Crystal  Symmetry  System  Functional  Mean atomic volume [Å3/atom]
Ga3B3N5As  P3m1  ε_biax = +0.75% in the (0001) plane  rev-vdW-DF2  10.3